Calculated properties

1. orthorhombic InBiS3 (Cmc2_1, #36): rVV10 lowest optical phonon at the zone centre (negative if imaginary) 24.96 cm⁻¹
2. orthorhombic B3NP2 (Imm2, #44): PBEsol lowest optical phonon at the zone centre (negative if imaginary) 286.6 cm⁻¹
3. L12 Ni3Cr (Pm-3m, #221): MACE-MPA-0 (machine-learned potential) lowest optical phonon at the zone centre (negative if imaginary) 180.5 cm⁻¹
4. trigonal Al2Ga2N3As (P3m1, #156), +3% (0001) biaxial strain, out-of-plane dimension fixed: r2SCAN lowest optical phonon at the zone centre (negative if imaginary) 72.16 cm⁻¹
5. cubic AuLa2Ge (Fm-3m, #225): HSE06 lowest optical phonon at the zone centre (negative if imaginary) 39.09 cm⁻¹
6. NaIn3As2Te2 (P-4m2): r2SCAN lowest optical phonon at the zone centre (negative if imaginary) 26.56 cm⁻¹
7. trigonal ZrTiY (P3m1, #156), at the lattice parameters of YScZr: r2SCAN lowest optical phonon at the zone centre (negative if imaginary) 51.91 cm⁻¹
8. BaSrMgB2S6 (Cm), +1% biaxial strain in the (100) plane: r2SCAN lowest optical phonon at the zone centre (negative if imaginary) -47.49 cm⁻¹, mean electronic relative permittivity 4.646, long-wavelength refractive index (mean over directions) 2.156